Computed values

Formula  Symmetry  Theory  Result
barium erbium silver sulfide BaErAgS3  C2/m  r2SCAN with the gap of HSE06, with independent particles  k_film(193 nm) 1.42; film n at 193 nm 2.52
lead diselenide  I4/mcm  r2SCAN+rVV10, with independent particles  k_film(193 nm) 1.96; film n at 193 nm 1.17; absorber thickness for OD = 3 at λ = 193 nm 57 nm